* the first transition state in the aqueous cleavage of the Si-N bond of Si(OSiH3)2(NH2)-NHSiH3 (a cluster model of silicon oxynitride) by water, 3 further explicit waters, in pure water, associative path; at this point: Si-O forms and 3 H transfers: ωB97M-V/SMD//B3LYP-D4 Wiberg bond index of the Si–N bond to the leaving group 0.76, IAO charge on the central Si atom 1.77 e, IAO-derived partial atomic charge on the N being displaced -1.17 e, forming-bond Si–O Wiberg index 0.48
* third intermediate in the aqueous cleavage of the Si-N bond of Si(CH3)(NH2)2-NHSiH3 (a cluster model of SiCN) by water (helped by H3PO4), 3 further explicit waters, etchant at 1 mol/L, associative path; at this point: adduct: ωB97M-V/SMD//B3LYP-D4 Wiberg bond index of the Si–N bond to the leaving group 0.42, IAO charge on the central Si atom 1.69 e, IAO-derived partial atomic charge on the N being displaced -0.94 e, Wiberg bond index of the newly formed Si–O bond 0.81
* fourth transition state in the aqueous cleavage of the Si-N bond of Si(NH2)2(OH)-NHSiH3 (a cluster model of silicon nitride) by water (helped by ethylenediamine), 3 further explicit waters, etchant at 1 mol/L, associative path; at this point: Si-N breaks: ωB97M-V/SMD//B3LYP-D4 Wiberg bond index of the Si–N bond to the leaving group 0.19, IAO charge on the central Si atom 1.76 e, IAO-derived partial atomic charge on the N being displaced -0.99 e
* third transition state of OH⁻ attack on the silicon nitride model cluster Si(NH2)2(OH)-NHSiH3 in aqueous solution (Si–N cleavage pathway), 3 further explicit waters, etchant at 1 mol/L, associative path; at this point: Si-N breaks: ωB97M-V/SMD//B3LYP-D4 Wiberg bond index of the Si–N bond to the leaving group 0.20, IAO charge on the central Si atom 1.79 e, IAO-derived partial atomic charge on the N being displaced -0.99 e
* second transition state in the aqueous cleavage of the Si-N bond of Si(NH2)3-N(CH3)SiH3 (a cluster model of SiCN) by acid hydrolysis with H3O⁺, 3 further explicit waters, etchant at 1 mol/L, associative path; at this point: H transfer: ωB97M-V/SMD//B3LYP-D4 Wiberg bond index of the Si–N bond to the leaving group 0.67, IAO charge on the central Si atom 1.70 e, IAO-derived partial atomic charge on the N being displaced -1.01 e
* TS3 (Si–N hydrolysis assisted by H3PO4, Si nitride model cluster Si(NHSiH3)(NH2)2-NH2, aqueous phase), 3 further explicit waters, etchant at 1 mol/L, associative path; at this point: Si-N breaks: ωB97M-V/SMD//B3LYP-D4 Wiberg bond index of the Si–N bond to the leaving group 0.04, IAO charge on the central Si atom 1.82 e, IAO-derived partial atomic charge on the N being displaced -0.86 e
* intermediate in the aqueous cleavage of the Si-N bond of SiH-NH at a corner of the cage Si4(NH)6, whose other corners bear H (a cluster model of silicon nitride) by water, 3 further explicit waters, in pure water, associative path; at this point: adduct: ωB97M-V/SMD//B3LYP-D4 Wiberg bond index of the Si–N bond to the leaving group 0.48, IAO charge on the central Si atom 1.48 e, IAO-derived partial atomic charge on the N being displaced -0.94 e, Wiberg bond index of the newly formed Si–O bond 0.56
* sixth transition state in the aqueous cleavage of the Si-N bond of Si(OH)-NH at a corner of the cage Si4(NH)6, whose other corners bear H (a cluster model of silicon nitride) by water (helped by H3PO4), 3 further explicit waters, etchant at 1 mol/L, associative path; at this point: Si-N breaks: ωB97M-V/SMD//B3LYP-D4 Wiberg bond index of the Si–N bond to the leaving group 0.20, IAO charge on the central Si atom 1.81 e, IAO-derived partial atomic charge on the N being displaced -0.99 e